We ran RPBE//rev-vdW-DF2 on protonation of adsorbed acac by CH₃CH₂OH* to form Hacac* and CH₃CH₂O* on Ru(0001) (Hacac: acetylacetone (enol), acac: acetylacetonate) and found that its activation barrier from the separately adsorbed reactants is 0.21 eV. We ran rev-vdW-DF2 on H₂O* + I* -> HI* + OH* on Cu (111) (remark: this method missed its lab check) and found that its activation barrier from the separately adsorbed reactants is 1.68 eV. We ran r2SCAN+rVV10//rev-vdW-DF2 on CH₃OH* + F* -> CH₃O* + HF* on Mo (110) (remark: the same calculation in rev-vdW-DF2 missed its lab check; a lower minimum lies just before the saddle) and found that its activation barrier from the separately adsorbed reactants is 0.49 eV. When the reaction Ir(acac)* + H* → Ir* + Hacac* on Ir(211) (Hacac: acetylacetone (enol), acac: acetylacetonate) is calculated with rev-vdW-DF2 (remark: this method missed its lab check; a much lower path may exist; DFT didn't follow the whole path), the activation barrier from the separately adsorbed reactants is 1.24 eV. We ran rev-vdW-DF2 on the surface reaction TaF₅* + H* → TaF₄* + HF* on the Al-terminated Al₃Ta(110) surface (remark: this method missed its lab check; the saddle has no imaginary mode on a rigid slab) and found that its activation barrier from the separately adsorbed reactants is 1.60 eV. We ran rev-vdW-DF2 on the reaction cyclo[C(CHCH)CCHCHCH]* + O* → cyclo[C(CCH)CCHCHCH]* + OH* on Rh(211) (remark: this method missed its lab check) and found that its activation barrier from the separately adsorbed reactants is 1.36 eV. We ran RPBE//rev-vdW-DF2 on H₂O₂* + Cl* -> OOH* + HCl* on Ni (111) (remark: only an estimate, as no saddle converged; a reactant or product has no intact minimum) and found that its activation barrier from the separately adsorbed reactants is 1.13 eV. When the PtSi(011) surface step from NH₃* + F* to NH₂* + HF* (terminating layer Si, crystal axes b < a < c) is calculated with rev-vdW-DF2 (remark: this method missed its lab check; the saddle is mainly another motion than the bond's breaking; the top lies below the separated reactants or products), the activation barrier from the separately adsorbed reactants is 1.45 eV. When the conversion of adsorbed TiBr₄ and adsorbed AlH₂ into adsorbed AlH₂Br and adsorbed TiBr₃ on Al-terminated Al₃Ti(110) is calculated with r2SCAN+rVV10//rev-vdW-DF2 (remark: the same calculation in rev-vdW-DF2 missed its lab check; may include the slab's own magnetism; the program warned about an electronic state), the activation barrier from the separately adsorbed reactants is 0.18 eV. We ran RPBE//rev-vdW-DF2 on the reaction Ti(N(CH3)2)2Cl2* + Al(N(CH3)2)2* → Al(N(CH3)2)2Cl* + Ti(N(CH3)2)2Cl* on Al-terminated γ-TiAl(110) (remark: may include the slab's own magnetism; close to its periodic image, so may depend on the cell's size; a lower minimum lies just before the saddle) and found that its activation barrier from the separately adsorbed reactants is 0.67 eV.